TlClO4 (Pnma): calculated and measured properties

Density
- lab: 4.959 g/cm³ (rhombic, 298 K)
- calculated, r2SCAN: 5.04 g/cm³